Computed values

| Crystal | Space group | System | Method | Remark | Result |
|---|---|---|---|---|---|
| 4H-SiC | - | phosphorus–carbon defect pair (P_Si–C_i), 4H polytype, charge 0, spin 1/2, on the hexagonal site of Si, about Cs symmetry, nucleus: P with 4 C at 1.67 to 1.82 Å, part of the defect, 1.67 Å from the atom with the most spin | DFT-HSE06 | - | net spin on the atom (in its Voronoi cell) 0.037 electrons; net s spin on the atom (in its PAW sphere) -0.003 electrons; net p spin on the atom (in its PAW sphere) -0.009 electrons; net d spin on the atom (in its PAW sphere) 0.035 electrons |
| alpha-quartz SiO2 | - | carbon–magnesium defect pair (C_O–Mg_Si), charge 0, spin 1, about C1 symmetry, nucleus: Si with 4 O at 1.59 to 1.69 Å, 2.75 Å from the atom with the most spin | r2SCAN on HSE06 geometries | the ground state is unsure | net spin on the atom (in its Voronoi cell) 0.019 electrons |
| Si | - | interstitial calcium (Ca_i), charge +1, spin 1/2, about C3v symmetry, nucleus: Si with 4 Si at 2.35 to 2.36 Å, 8.07 Å from the atom with the most spin, mean of 6 alike | DD-PBE0 on HSE06 geometries | probably depends on the cell's size | net spin on the atom (in its Voronoi cell) 0.004 electrons |
| HfO2 | Pca21 | interstitial H, charge 0, spin 1/2, about C1 symmetry, nucleus: Hf with 7 O at 2.03 to 2.27 Å, 4.66 Å from the atom with the most spin | PBEsol on HSE06 geometries | this charge is never the stable one; the electron may be partly the host's own | net spin on the atom (in its Voronoi cell) 0.007 electrons |
| β-Si3N4 | - | interstitial titanium (Ti_i), charge +1, spin 3/2, about S6 symmetry, nucleus: Si with 4 N at 1.72 to 1.76 Å, 3.47 Å from the atom with the most spin, mean of 6 alike | DFT-HSE06 | - | net spin on the atom (in its Voronoi cell) 0.008 electrons; net s spin on the atom (in its PAW sphere) 0.002 electrons; net p spin on the atom (in its PAW sphere) 0.002 electrons; net d spin on the atom (in its PAW sphere) 0.001 electrons |
| cubic diamond (C) | - | carbon–carbon defect pair (C_i–C_i), charge +1, spin 1/2, about C2h symmetry, nucleus: C with 4 C at 1.55 to 1.65 Å, 2.4 Å from the atom with the most spin, mean of 2 alike | r2SCAN on HSE06 geometries | - | net spin on the atom (in its Voronoi cell) 0.015 electrons |
| Ge | - | divacancy (V2) (Va_Ge–Va_Ge), at the measured lattice, charge -2, spin 1, about C2h symmetry, nucleus: Ge with 4 Ge at 2.45 to 2.49 Å, 2.49 Å from the atom with the most spin, mean of 4 alike | PBEsol on HSE06 geometries | the ground state is unsure; probably depends on the cell's size | net spin on the atom (in its Voronoi cell) 0.021 electrons |
| GaP | - | gallium–phosphorus divacancy (Va_Ga–Va_P), charge -1, spin 1/2, about Cs symmetry, nucleus: Ga with 4 P at 2.36 to 2.38 Å, 3.75 Å from the atom with the most spin, mean of 2 alike | DFT-HSE06 | this charge is never the stable one | net spin on the atom (in its Voronoi cell) 0.011 electrons; net s spin on the atom (in its PAW sphere) 0.003 electrons; net p spin on the atom (in its PAW sphere) 0.005 electrons; net d spin on the atom (in its PAW sphere) 0.002 electrons |
| anatase TiO2 | No. 141 | iron on the titanium site (Fe_Ti), charge +2, spin 2, about Cs symmetry, nucleus: Fe with 6 O at 1.78 to 1.90 Å, part of the defect and with the most spin | PBEsol on HSE06 geometries | a lower, rearranged state exists | net spin on the atom (in its Voronoi cell) 2.212 electrons |
| GaAs | - | phosphorus on the gallium site (P_Ga), charge +1, spin 1/2, about C3v symmetry, nucleus: Ga with 4 As at 2.44 to 2.49 Å, 2.49 Å from the atom with the most spin, mean of 3 alike | DD-PBE0 on HSE06 geometries | - | net spin on the atom (in its Voronoi cell) 0.005 electrons |